Al(CH3CH(CH2)CH3)3 adsorbed on Al/Ni-terminated NiAl(110) precovered with 2.4 Me-amd per nm², 1.64 nm² cell, Me-amd: N,N'-dimethylacetamidinate by RPBE//rev-vdW-DF2 (remark: the same calculation in rev-vdW-DF2 missed its lab check on clean surfaces; it may split as it lands) => binding energy to the surface (negative if bound) 0.66 eV
hexafluorobutadiene adsorbed on bare MgO(100), molecularly adsorbed at 0.71 per nm² by ωB97M-V//r2SCAN+rVV10 (remark: not checked against measurements; at best metastable, as a reacted form is lower in r2SCAN+rVV10) => ΔE_ads (negative means binding) -1.14 eV
SiMe3(NMe2) adsorbed on bare InAs(110), coverage 0.64 per nm², intact by ωB97M-V//r2SCAN+rVV10 (remark: the same calculation in r2SCAN+rVV10 missed its lab check) => ΔE_ads (negative means binding) -1.26 eV
TaI5 adsorbed on the N(CH3)2-precovered Si-terminated TaSi2(10-12) surface (3.9 N(CH3)2/nm²), periodic surface cell of 1.53 square nanometres by rev-vdW-DF2 (remark: this method missed its lab check on clean surfaces; an adsorbed state may be short-lived; it may split as it lands) => binding energy to the surface (negative if bound) -0.86 eV
ruthenocene (RuCp2) on the adsorbate-free Pd(111) surface, molecularly adsorbed at 0.95 per nm² by r2SCAN+rVV10 (remark: this method missed its lab check; partly dissociated, with a bond stretched by over 18%) => ΔE_ads (negative means binding) -1.74 eV
cyclo[CH2CH2CH2CHCH] adsorbed on Rh(100) by r2SCAN+rVV10//rev-vdW-DF2 (remark: the same calculation in rev-vdW-DF2 missed its lab check) => binding energy to the surface (negative if bound) -1.95 eV, ΔE_form (ref. CH4(g) and H2(g)) 3.47 eV
SiH2I2 adsorbed on Ni/Si-terminated NiSi(111) precovered with 7.8 Ni per nm², 1.16 nm² cell by optB88-vdW//rev-vdW-DF2 (remark: the same calculation in rev-vdW-DF2 missed its lab check on clean surfaces; the surface itself rearranges; an adsorbate has partly split; an adsorbed state may be short-lived; it may split as it lands) => binding energy to the surface (negative if bound) -3.68 eV
atomic N on mono-F-terminated Si(111), adsorbate surface density 0.87 × 10¹⁸ m⁻² by rev-vdW-DF2//r2SCAN+rVV10 (remark: not checked against measurements; an idealized termination) => ΔE_ads (negative means binding) -4.54 eV, adsorption energy relative to ½ N2 0.61 eV
(CH3)2NNH2 adsorbed on Ru(0001) precovered with 1.3 dmpd per nm², 1.59 nm² cell, dmpd: 2,4-dimethylpentadienyl by rev-vdW-DF2 (remark: this method missed its lab check on clean surfaces) => binding energy to the surface (negative if bound) -1.52 eV
OH adsorbed on a fluorinated hexagonal La2O3(0001) surface carrying 15.0 F atoms per nm², molecularly adsorbed at 0.83 per nm² by ωB97M-V//r2SCAN+rVV10 (remark: not checked against measurements; one of several forms of this termination; the surface is metastable, as it has a lower form; a bond of the surface opens) => ΔE_ads (negative means binding) -1.51 eV
Ta(NtBu)(NEt2)3 adsorbed on bare GaAs(110), molecularly adsorbed at 0.55 per nm² by ωB97M-V//r2SCAN+rVV10 (remark: the same calculation in r2SCAN+rVV10 missed its lab check) => ΔE_ads (negative means binding) -1.71 eV
Ni(CH2CHCH2)2 adsorbed on Ni-terminated δ-Ni2Si(100) (axes b < a < c) precovered with 4.8 I per nm², 1.05 nm² cell by r2SCAN+rVV10//rev-vdW-DF2 (remark: the same calculation in rev-vdW-DF2 missed its lab check on clean surfaces; close to its periodic image, so may depend on the cell's size) => binding energy to the surface (negative if bound) -1.20 eV